Computed values

1. trigonal GaAlNP(112̄0) surface (P3m1, no. 156), thickness t = 3.5 Å: HSE calculated band-gap energy 3.54 eV